{"formula": "Ir(111)/bcc Ta(110) CSL heterointerface containing H", "case": "areal solute density 1/0.77 nm⁻², commensurate 6:5 surface cells, θ = 19.5°, ε(Ta) = 0.8%, -1.3%", "xc": "r²SCAN", "remark": "not checked against measurements; an idealized interface, with no sites tried inside the Ta", "lowest segregation energy, referenced to an interstitial site in bulk Ir (negative values favour segregation) [eV]": -1.36}
{"formula": "carbon at the Σ5 (310)[001] symmetric tilt grain boundary in fcc iridium", "case": "area per solute atom of 0.94 nm²", "xc": "RPBE", "remark": "the same calculation in r2SCAN missed its lab check", "lowest segregation energy, referenced to an interstitial site in bulk Ir (negative values favour segregation) [eV]": -1.70}
{"formula": "interfacial H in the Ir(111)/Ti-TiN(111) coincidence interface (Ti-terminated TiN)", "case": "minimum-energy interstitial site, 1 solute atom/1.02 nm², supercell matching 16:13 surface cells, rotation θ = 13.9°, ε(TiN) = 0.8%, 0.8%", "xc": "r²SCAN", "remark": "not checked against measurements; an idealized interface, with no sites tried inside the TiN", "energy change on moving the solute from an interstitial site in bulk Ir to the segregation site [eV]": -0.81}
{"formula": "B segregant at the Al-terminated Ir(111)/α-Al2O3(0001) coincidence interface", "case": "Γ = 1/0.77 atoms/nm², 3:1 interface supercell, twisted by 30°, Al2O3 lattice strained -1.1% and -1.1%", "xc": "GGA-PBEsol", "remark": "not checked against measurements; an idealized interface, with no sites tried inside the Al2O3; the cell's two interfaces act on each other across the thin layer", "lowest segregation energy, referenced to an interstitial site in bulk Ir (negative values favour segregation) [eV]": -1.64}
{"formula": "hydrogen at the coincidence-lattice interface of iridium (111) with the nitrogen-terminated (0001) face of WC-type TaN", "case": "Γ = 1/1.02 atoms/nm², 16:13 interface supercell, twisted by 13.9°, TaN lattice strained 2.7% and 2.7%", "xc": "GGA-PBEsol", "remark": "not checked against measurements; an idealized interface, with no sites tried inside the TaN", "lowest segregation energy, referenced to an interstitial site in bulk Ir (negative values favour segregation) [eV]": -1.13}
{"formula": "C segregant at the coincidence interface between Ir(111) and β-Si3N4(0001)", "case": "Γ = 1/1.60 atoms/nm², 25:3 interface supercell, twisted by 30°, Si3N4 lattice strained 3.2% and 3.2%", "xc": "r²SCAN", "remark": "not checked against measurements; an idealized interface, with no sites tried inside the Si3N4", "lowest segregation energy, referenced to an interstitial site in bulk Ir (negative values favour segregation) [eV]": -2.72}
{"formula": "N segregant at the O-terminated Ir(111)/SiO2(0001) coincidence interface (SiO2 as α-quartz)", "case": "minimum-energy interstitial site, 1 solute atom/0.83 nm², supercell matching 13:4 surface cells, rotation θ = 13.9°, ε(SiO2) = -0.4%, -0.4%", "xc": "r²SCAN", "remark": "not checked against measurements; an idealized interface, with no sites tried inside the SiO2; the partner has distorted", "energy change on moving the solute from an interstitial site in bulk Ir to the segregation site [eV]": -2.13}